According to HSE06, a neutral cadmium-site vacancy (site 2 of 2) in hexagonal Cd$_2$HgS$_3$ (space group P6$_3$mc) (36-atom cell) has a calculated E$_{LUMO}$ − E$_{HOMO}$ of 0.000 eV.
According to M06-SX, Mo substituting for Mg in MgAl2O4 (space group Cmcm) (1 in 6) has a calculated E$_{LUMO}$ − E$_{HOMO}$ of 3.298 eV, a net magnetic moment of the simulation cell (spin only) of 4 μB and a largest on-site spin moment of 3.267 μB.
According to HSE06, tantalum-site tellurium (site 2 of 2) in hexagonal SrTa$_4$O$_{11}$ (space group P6$_3$22) (1 in 8) has a calculated E$_{LUMO}$ − E$_{HOMO}$ of 0.000 eV.
At the AM05 level, a neutral germanium-site vacancy in tetragonal iron digermanide (FeGe$_2$) (space group P4$_2$/mnm) (24-atom cell) (remark: doubtful: the moment doesn't fit the electron count, so bands are partly filled on this k-mesh) shows a calculated E$_{LUMO}$ − E$_{HOMO}$ of 0.000 eV.
According to HISS, a neutral oxygen-site vacancy (site 1 of 2) in tetragonal Sr$_2$MnAsO$_6$ (space group I4/m) (40-atom cell) has a calculated E$_{LUMO}$ − E$_{HOMO}$ of 0.191 eV, a net magnetic moment of the simulation cell (spin only) of 18 μB and a largest on-site spin moment of 4.109 μB.
At the HSE06 level, a neutral aluminum antisite on the arsenic site (site 2 of 3) in monoclinic Ga$_5$AlAs$_3$Sb$_3$ (space group Pm) (24-atom cell) shows a calculated E$_{LUMO}$ − E$_{HOMO}$ of 0.000 eV.
At the PBEsol level, a neutral tellurium-site vacancy (site 4 of 5) in rhombohedral Cd$_7$S$_2$Te$_5$ (space group R3m) (42-atom cell) shows a calculated E$_{LUMO}$ − E$_{HOMO}$ of 0.178 eV.
At the r2SCAN0 level, a neutral nitrogen-site vacancy (4-fold site) in trigonal Al$_3$NP$_2$ (space group P3m1) (36-atom cell) shows a calculated E$_{LUMO}$ − E$_{HOMO}$ of 0.981 eV, a net magnetic moment of the simulation cell (spin only) of 1 μB and a largest on-site spin moment of 0.066 μB.
At the SCAN+rVV10 level, a neutral Se vacancy in Pb4S3Se (space group P2/m) (32-atom cell) shows a calculated E$_{LUMO}$ − E$_{HOMO}$ of 0.000 eV.
At the optPBE-vdW level, tantalum-site chromium in orthorhombic tantalum tetratelluride (TaTe$_4$) (space group Cccm) (1 in 8) (remark: doubtful: the moment doesn't fit the electron count, so bands are partly filled on this k-mesh) shows a calculated E$_{LUMO}$ − E$_{HOMO}$ of 0.000 eV.
According to PBE0, C substituting for N in Ba3Si6N2O12 (space group P-3) (1 in 4) has a calculated E$_{LUMO}$ − E$_{HOMO}$ of 3.583 eV, a net magnetic moment of the simulation cell (spin only) of 1 μB and a largest on-site spin moment of 0.370 μB.
According to HSE06, germanium-site iridium in tetragonal germanium disulfide (GeS$_2$) (space group I-42d) (10% Ir) has a calculated E$_{LUMO}$ − E$_{HOMO}$ of 0.672 eV, a net magnetic moment of the simulation cell (spin only) of 1 μB and a largest on-site spin moment of 0.473 μB.
According to AM05, tetragonal MgBi$_2$O$_6$ (space group P4$_2$/mnm) (remark: doubtful: the k-points may have missed a band edge, or a crossing of bands) has a calculated E$_{LUMO}$ − E$_{HOMO}$ of 0.024 eV.
According to optB88-vdW, sulfur-site arsenic (site 2 of 3) in triclinic Pt$_4$S$_3$Se$_4$Te (space group P1) (1 in 6) has a calculated E$_{LUMO}$ − E$_{HOMO}$ of 0.000 eV.
According to HSE06, a neutral neptunium-site vacancy in tetragonal neptunium hexaboride (NpB$_6$) (space group P4/mmm) (28-atom cell) (remark: doubtful: the moment doesn't fit the electron count, so bands are partly filled on this k-mesh) has a calculated E$_{LUMO}$ − E$_{HOMO}$ of 0.000 eV, a net magnetic moment of the simulation cell (spin only) of 4 μB and a largest on-site spin moment of 3.760 μB.
At the PBEsol level, vanadium-site cobalt in orthorhombic vanadium monoselenide (VSe) (space group Cmcm) (1 in 16) shows a calculated E$_{LUMO}$ − E$_{HOMO}$ of 0.000 eV.
At the SOGGA level, As substituting for S (site 2 of 3) in Bi3PS3 (space group P21/m) (1 in 12) shows a calculated E$_{LUMO}$ − E$_{HOMO}$ of 0.000 eV.
According to vdW-DF2, tellurium-site arsenic (site 1 of 3) in orthorhombic Cd$_2$Hg$_2$STe$_3$ (space group Pmm2) (1 in 12) has a calculated E$_{LUMO}$ − E$_{HOMO}$ of 0.000 eV.
According to HSE06, the neutral vanadium self-interstitial in trigonal SrHfV$_2$O$_8$ (space group P-3m1) (36-atom cell) has a calculated E$_{LUMO}$ − E$_{HOMO}$ of 2.163 eV, a net magnetic moment of the simulation cell (spin only) of 5 μB and a largest on-site spin moment of 1.900 μB.
At the LDA (VWN) level, Ru substituting for Si in hexagonal WSi2 (space group P6222) (16.7% Ru) shows a calculated E$_{LUMO}$ − E$_{HOMO}$ of 0.000 eV.
According to r2SCAN+rVV10, a neutral yttrium-site vacancy (site 2 of 3) in rhombohedral Y$_5$Sc$_3$As$_8$ (space group R-3m) (32-atom cell) has a calculated E$_{LUMO}$ − E$_{HOMO}$ of 0.000 eV.
According to r2SCAN+D3(BJ)+SOC, selenium-site arsenic in trigonal ZrPtS$_2$Se$_2$ (space group P-3m1) (1 in 8) has a calculated E$_{LUMO}$ − E$_{HOMO}$ of 0.000 eV.
According to MN12-SX, the neutral tellurium self-interstitial in trigonal HgZnSeTe (space group P3m1) (32-atom cell) has a calculated E$_{LUMO}$ − E$_{HOMO}$ of 0.098 eV.
At the rev-vdW-DF2 level, Sn substituting for As (site 1 of 3) in In6NP2As3 (space group P1) (1 in 12) shows a calculated E$_{LUMO}$ − E$_{HOMO}$ of 0.000 eV.
According to HSE06, Pb substituting for Ga (site 5 of 7) in Ga7As3Sb4 (space group Cm) (1 in 21) has a calculated E$_{LUMO}$ − E$_{HOMO}$ of 0.000 eV.
According to LDA (VWN), antimony-site zinc (site 1 of 2) in rhombohedral GST124 (GeSb$_2$Te$_4$) (space group R3m) (1 in 8) has a calculated E$_{LUMO}$ − E$_{HOMO}$ of 0.000 eV.
According to r2SCAN, a neutral silicon-site vacancy in cubic LiTaRuSi (space group F-43m) (32-atom cell) has a calculated E$_{LUMO}$ − E$_{HOMO}$ of 0.000 eV.
According to vdW-DF-C09, triclinic K$_6$CuSi$_2$O$_8$ (space group P-1) has a calculated E$_{LUMO}$ − E$_{HOMO}$ of 0.552 eV.
At the AM05 level, antimony-site tin in triclinic In$_4$P$_3$Sb (space group P1) (1 in 4) shows a calculated E$_{LUMO}$ − E$_{HOMO}$ of 0.000 eV.
At the LDA level, the neutral silicon self-interstitial in monoclinic GeSi$_7$ (space group C2/m) (48-atom cell) shows a calculated E$_{LUMO}$ − E$_{HOMO}$ of 0.000 eV.
According to PBEsol, Ba substituting for Ca (next to 4 As and 6 Pt) in CaPtAs (space group Pmc21) (1 in 8) has a calculated E$_{LUMO}$ − E$_{HOMO}$ of 0.000 eV.
At the HISS level, the neutral nitrogen self-interstitial in trigonal Ac$_2$NOCl (space group P3m1) (30-atom cell) shows a calculated E$_{LUMO}$ − E$_{HOMO}$ of 1.942 eV, a net magnetic moment of the simulation cell (spin only) of 1 μB and a largest on-site spin moment of 0.259 μB.